Q: What does DFT (r2SCAN) give for triclinic Sc4Zr3O12 [P-1, triclinic]?
A: The pressure coefficient of the band gap dE_g/dP is 10.1 meV/GPa, the calculated band-gap deformation potential dE_g/d ln V is -1.95 eV, the calculated V(∂Eg^dir/∂V) is -2.73 eV and the inverse volume compressibility is 193 GPa.

Q: What does DFT (r2SCAN) give for tetragonal WRh6Sb [P4/mmm, tetragonal]?
A: The formation enthalpy is -0.30 eV/atom.

Q: What does r2SCAN+U give for Sr6Ca2CuCo7O24 [P1]?
A: The minimum Co–O interatomic distance is 1.78 Å, the minimum Cu–O interatomic distance is 1.96 Å, the minimum Ca–O interatomic distance is 2.41 Å and the minimum Sr–O interatomic distance is 2.50 Å.

Q: What does DFT (r2SCAN) give for Y2Ni4PtGe3 [P-4m2]?
A: The occupation n_4s per Ge atom is 1.4, the centre of gravity of the occupied Ge 4s states with respect to the Fermi energy is -9.36 eV, the occupation n_4p per Ge atom is 3.1 and the centre of gravity of the occupied Ge 4p states with respect to the Fermi energy is -3.63 eV.

Task: estimate the r2SCAN+rVV10 result for monoclinic Cs3TlCl6 [P21/c, monoclinic].
Answer: occupation n_5p per Cs atom 6.0, centroid of the occupied Cs 5p PDOS (E_VBM = 0) -5.83 eV, occupation n_6s per Tl atom 1.0, centroid of the occupied Tl 6s PDOS (E_VBM = 0) -5.27 eV, occupation n_6p per Tl atom 1.3 and occupation n_3p per Cl atom 5.6

Task: estimate the hybrid DFT (HSE06) result for orthorhombic Ba(SCN)Cl·H2O [Pnma, orthorhombic].
Answer: calculated direct gap Eg^dir 6.21 eV and bandgap calculated with spin–orbit coupling (SOC) 6.13 eV

Task: estimate the DFT (r2SCAN) result for orthorhombic Sr3H5Cl [Cmcm, orthorhombic].
Answer: electron DOS effective mass 1.6 m_e, conduction band effective density of states Nc at room temperature 5.2e+19 cm^-3, ΔE to next CB 0.31 eV, effective mass of a hole (m*h) 0.79 m_e, density of states effective mass of holes 1.4 m_e and effective density of states for holes at room temperature 4.2e+19 cm^-3

Task: estimate the DFT (r2SCAN) result for orthorhombic Y2Cu3Al [Fmmm, orthorhombic].
Answer: ε2^inter(3 eV) 5.8 and ε2^inter(5 eV) 6.6